Simulation summary

orthorhombic Nb2 Ti6 V1 Zn3 (Cmmm), ε_biax = +2.4% in the (001) plane, all other strains zero | PBEsol (remark: without LO-TO splitting) | highest zone-center phonon 242 cm-1
tetragonal Fe7 Ga1 (I4/mmm), (110)-plane biaxial strain: +1.5% | r2SCAN+rVV10 | volume 11.9 Å³/atom
cubic Ag1 Ca1 Mg1 Y1 (F-43m), ε_[110] = +2.4%, uniaxial | HSE06 | density of states within about 0.2 eV of the Fermi level 0.640 states/eV per atom | mean Fermi velocity 5.453 10⁵ m/s | energy relative to the unstrained cell 2.723 meV/atom | uniaxial stress, positive in tension 1.387 GPa
trigonal Al1 As4 Ga5 N2 (P3m1) | PBEsol | formation energy -0.16 eV/atom
tetragonal B1 In1 Sb2 (P-4m2) | HSE06 (remark: doubtful: it includes the strain energy of another functional's geometry) | formation energy 0.33 eV/atom
IrNi4 (I4/m) | r2SCAN | magnetic moment 0.76 μB/atom
tetragonal Cu2 In1 Mg3 (P4/mmm), keeping the Mg3Au2In lattice | r2SCAN | mean distance to the nearest neighbour 2.859 Å | mean distance from the Cu site to its 14 nearest neighbours 3.024 Å
trigonal Mo3 S7 Se1 Sn1 (P3m1) | LDA | formation energy -0.75 eV/atom
orthorhombic Cu2 S4 Si1 Zn1 (Pmn2_1), uniaxial [001] strain of +2.25%, laterally clamped | evGW0@r2SCAN | computed band gap 2.35 eV [observed: unstrained Cu2 S4 Si1 Zn1 (wurtz-stannite, Pmn21): band gap 3.1 eV (indirect, E parallel to c, extrapolated to 0 K)]
Rb2TlInO4 (P2/m), -2% biaxial strain in the (010) plane | r2SCAN+D3(BJ)-ATM | lowest optical phonon at the zone centre (negative if imaginary) 80.30 cm⁻¹ | mean electronic relative permittivity 4.194 | long-wavelength refractive index (mean over directions) 2.048
monoclinic Ga1 In3 S3 Te1 (Pm), (001)-plane biaxial strain: +1.5% | HSE06 | computed smallest direct gap 2.079 eV
Pb3SnS4 (P4/mmm) | vdW-DF | lowest optical phonon at the zone centre (negative if imaginary) -75.65 cm⁻¹